First-principles data

trigonal BaBi$_{3}$Te$_{3}$IF$_{4}$ (space group P3m1)
functional: HSE06
theoretical band gap: 1.82 eV

hexagonal Nb$_{2}$VN$_{3}$ (space group P$\bar{6}$m2)
functional: r2SCAN
largest atomic moment: 1.35 μB
magnetisation: 0.00 T
size of the spin polarisation at Fermi level: 0.00 %
lead of parallel spins over the best other order: -62 meV per magnetic atom

rhombohedral chromium sesquioxide (space group R32)
functional: r²SCAN+U
shear modulus: 121 GPa
Young's modulus: 308 GPa
experiment: Cr2O3 (R-3c): Young's modulus 283 GPa (bulk oxide); Cr2O3 (eskolaite, R-3c): shear modulus 123.2 GPa (single crystal, 298 K, isotropic average)

A15 Nb3Al (space group Pm-3n), (321) surface
functional: PBEsol
surface energy: 2.38 J/m2

orthorhombic ZrO(NO$_{2}$)$_{2}$ (space group Imm2)
functional: r²SCAN+rVV10
formation energy: -1.28 eV/atom

orthorhombic BeBrF (space group Pbcm)
functional: rev-vdW-DF2
theoretical least direct gap: 4.97 eV

hexagonal Ti$_{3}$Mn$_{3}$Ge$_{2}$Si (space group P$\bar{6}$2m)
functional: r2SCAN
magnetic moment: 0.85 μB/atom

orthorhombic Sc$_{2}$Fe$_{3}$Si$_{3}$ (space group Cmcm)
functional: r2SCAN
volume: 14.4 Å³/atom

trigonal ReCN (space group P$\bar{3}$m1)
functional: r2SCAN
formation energy: 0.13 eV/atom

gamma-caesium tin bromide
functional: r2SCAN
magnetic moment: 0.00 μB/atom

tetragonal PdVF$_{5}$ (space group P4$_{2}$/mnm)
functional: r²SCAN+U
largest atomic moment: 1.45 μB
magnetisation: 0.00 T
lead of parallel spins over the best other order: -65 meV per magnetic atom

monoclinic Ta$_{3}$WCoNi$_{3}$B$_{4}$ (space group Pm)
functional: r2SCAN
shear modulus: 193 GPa
Young's modulus: 477 GPa